Calculations on Al2NP [Pmc21] with GGA-PBE yield a directionally averaged hole effective mass (harmonic mean) of 0.462 m_e.

With GGA-PBEsol, we obtain for cristobalite-type BAsO4 (under an applied pressure of 6 GPa) (remark: doubtful) a directionally averaged hole effective mass (harmonic mean) of 2.837 m_e.

Calculations on rock salt LiCl [Fm-3m] with GGA-PBEsol (remark: doubtful) yield a directionally averaged hole effective mass (harmonic mean) of 1.106 m_e.

With LDA, we obtain for cubic InP [F-43m] a directionally averaged hole effective mass (harmonic mean) of 0.114 m_e. In experiments on InP (F-43m), the hole mass is 0.56 m_e (300 K).